Calculated properties

With r²SCAN on r²SCAN+rVV10 geometries, we obtain for an N atom (bonded to 2 H and C, and to Si of the surface; donating an H bond to N) of intact adsorbed BuNH2 on NH2/NH-terminated a-Si3N4 (4.3 NH2 nm⁻², 4.3 NH nm⁻²) (0.86 nm⁻² coverage) (remark: one small patch, and a learned potential made the glass; the surface is metastable, as it has a lower form; a bond of the surface opens) a Bader charge on N in the ground state of -1.44 e, a net Bader charge of the core-ionized nitrogen atom, core-hole charge included of -1.35 e and an increase in the adsorbate's Bader electron population with the core hole (an overestimate of the charge transfer) of 0.21.